First-principles data

Compound, Space group, System, Theory, Result
Ba3As2P4N8O6, "P-1, No. 2", -2.4% uniaxial strain along [001], MACE-MPA-0 (machine-learned potential), "energy relative to the unstrained cell 3.657 meV/atom; uniaxial stress, positive in tension -3.478 GPa"
1T-HfS2, P-3m1, +2.4% shear strain between [1-100] and [11-20], PET-OMat-S+D3(BJ) (machine-learned potential), energy relative to the unstrained cell 2.115 meV/atom; shear stress 1.322 GPa
aluminum antimonide (AlSb), -, +2% biaxial strain in the (111) plane, r2SCAN meta-GGA, "energy relative to the unstrained cell 8.869 meV/atom; mean in-plane stress, positive in tension 2.328 GPa"
NaKTeBr6, "P312, No. 149", -0.5% uniaxial strain along [11-20], GGA-PBEsol, "energy relative to the unstrained cell 0.021 meV/atom; uniaxial stress, positive in tension -0.038 GPa"
PtSnS4, "P-3m1, No. 164", +4.5% uniaxial strain along [1-100], PET-OMat-S+D3(BJ) (machine-learned potential), "energy relative to the unstrained cell 15.87 meV/atom; uniaxial stress, positive in tension 5.770 GPa"
InScS2, "P63/mmc, No. 194", "-4.5% biaxial strain in the (0001) plane, other dimensions held", r2SCAN meta-GGA, "energy relative to the unstrained cell 38.91 meV/atom; mean in-plane stress, positive in tension -6.743 GPa"
Ga3InNAs3, "Pm, No. 6", +2% biaxial strain in the (010) plane, SevenNet-0 (machine-learned potential), "energy relative to the unstrained cell 4.382 meV/atom; mean in-plane stress, positive in tension 1.575 GPa"
scrutinyite (lead dioxide), -, +3.6% shear strain between [001] and [100], PET-MAD-S 1.6 (machine-learned potential), energy relative to the unstrained cell 2.971 meV/atom; shear stress 1.931 GPa
Ca2MgPd2, Immm, +2.4% biaxial strain in the (001) plane, PET-OMAD-S (machine-learned potential), "energy relative to the unstrained cell 9.098 meV/atom; mean in-plane stress, positive in tension 2.680 GPa"
B2NP, "P-4m2, No. 115", "+3% biaxial strain in the (110) plane, other dimensions held", GFN1-xTB (tight binding), "energy relative to the unstrained cell 26.96 meV/atom; mean in-plane stress, positive in tension 15.40 GPa"
scandium oxysulfide (Sc2O2S), "P-3m1, No. 164", "+3% biaxial strain in the (0001) plane, other dimensions held", GGA-PBEsol, "energy relative to the unstrained cell 23.07 meV/atom; mean in-plane stress, positive in tension 8.905 GPa"
NbBaP2O8, "C2/m, No. 12", "+2.25% uniaxial strain along [100], other dimensions held", MACE-MPA-0 (machine-learned potential), "energy relative to the unstrained cell 1.902 meV/atom; uniaxial stress, positive in tension 1.758 GPa"